Computed values

crystal & case & theory & remark & Hf 4f7/2 BE shift from the substrate signal [eV] \\
\hline
bare, unpassivated (-111) surface of the monoclinic polymorph of HfO$_2$ & surface Hf atom (bonded to 6 O and H; 1.4 Å below the adsorbate-free surface's top heavy atom) beside intact adsorbed SiH2(NHtBu)2, at a coverage of 0.76/nm² & HSE06 ΔSCF on r2SCAN+rVV10 geometries & its lab check passed, but had no case like this; at best metastable, as a reacted form is lower; less sure for a transition metal in a compound & 0.06 \\